DFT results

At the r²SCAN ΔSCF on r²SCAN+rVV10 geometries level, an N atom (bonded to N, and to N and Si of the surface) of intact adsorbed N2O on pristine (0001) facet of β-phase Si3N4 (coverage 0.67 per nm²) (remark: not checked against measurements; the surface is metastable, as it has a lower form; less sure, as electrons probably drifted into a level that the hole pulls down) shows a N 1s core-level shift with respect to N bound to another N in gaseous N2O of -1.23 eV and a final-state contribution to the N 1s core-level shift relative to N bonded to N in gas-phase N2O of -3.31 eV.

At the HSE06 ΔSCF level, an N atom (bonded to 4 Si at 1.78 to 1.96 Å; 2.1 Å from the defect's centre; 4.1 Å into the amorphous Si3N4 from the interface at the N face (000-1) of GaN) at an N vacancy (charge +3; 4.0 Å into the amorphous Si3N4 from the interface at the N face (000-1) of GaN) in a stack of Si3N4 on the polar planes of GaN (remark: atoms' shifts narrowly missed their lab check; one small model of the interface) shows a ΔE_B(N 1s) relative to the same atom in the defect-free system of 2.80 eV.